Computed values

DFT-PBEsol gives Zn4LuY3P4O4 (space group Pm) a harmonic mean of the directional hole effective masses of 0.341 m₀ and an E_mix (ref. LuZnPO and YZnPO, both R-3m) of 0.384 meV atom⁻¹.
DFT-PBEsol gives Sc4Ta2BC3 (space group P1) an average volume per atom of 15 Å^3/atom.
DFT-r2SCAN gives a Cu5AgPt4(101) slab (space group P4/mmm) (10.8 Å thick film) a surface formation energy of 1.8 J/m^2.
PET-OMat-S (machine-learned potential) predicts that TaTi4C5 (space group I4/m) (remark: without LO-TO splitting) has a maximum zone-center phonon frequency (no LO-TO splitting) of 684 cm-1.
DFT-PBEsol gives Ir substituting for Ru in half-Heusler VRuSb (space group F-43m) (1 in 8) a ΔE_sub of -0.2 eV.
TASK predicts that a 2D slab of CdSbI (space group P21/m) (1-layer) has a valence band maximum below the vacuum level of 5.4 eV.
PET-OMat-S (machine-learned potential) gives a neutral Al vacancy in LaZn2Al2 (space group I4/mmm) (25-atom cell, from the pure elements) a formation energy E_f of 1.6 eV.
DFT-PBEsol predicts that CoMo2Nb3 (space group P4/mmm) has an average volume per atom of 16 Å^3/atom.
AM05 gives Ga4Ge2SeS (space group I-4) an average volume per atom of 23 Å^3/atom.
v2-sregTM gives the point defect Li_i^{0} in Ca5As4P4 (space group C2/m) (cell size N_atoms = 26) a computed largest Eg near the Fermi energy of 1.079 eV and a computed energy separation between the highest filled and lowest empty states of 0.000 eV.
DFT-PBEsol predicts that SrSiAs2O8 (space group C2/m) has an average volume per atom of 13 Å^3/atom.
HISS gives a PdNbZr2(110) slab (space group P4/mmm) (9.5 Å thick film) (remark: doubtful: it includes the strain energy of another functional's geometry) a surface formation energy of 1.9 J/m^2.